Computed values

cubic Y₂O₃, N_{O}–Hf_{Y} center, charge -1, spin 1/2, on the Y site with 6 O at a mean 2.28 Å, about C1 symmetry, nucleus: Y with 6 O at 2.24 to 2.38 Å, 3.81 Å from the atom with the most spin | PBEsol on HSE06 geometries (remark: hardly checked against measurements for such a metal; the orbital term is left out, and may be large; the isotropic part lacks core polarization) | isotropic hyperfine constant a of yttrium-89: -22.9 MHz | anisotropic ⁸⁹Y hyperfine parameter b (A∥ = a + 2b): -2.29 MHz